Computed values

S vacancy decorated with 2 F atoms in the interfacial region of amorphous HfO2 on monolayer WS2, defect depth 1.5 Å from interface 1, host monolayer WS2
functional: TASK
remark: one site in one model; a metastable level in HSE06; includes a wider rearrangement of the stack; involves a charge at which the stack's own anions bond to each other; the same calculation in HSE06 missed its lab check
transition level above valence band of monolayer WS2 (+2/+1): 0.36 eV